Simulation summary

Compound  Symmetry  Case  Theory  Substitution energy [eV]
Ag5In  R3m  Mg substituting for In, 1 in 4  PET-MAD-S 1.6 (machine-learned potential)  -0.75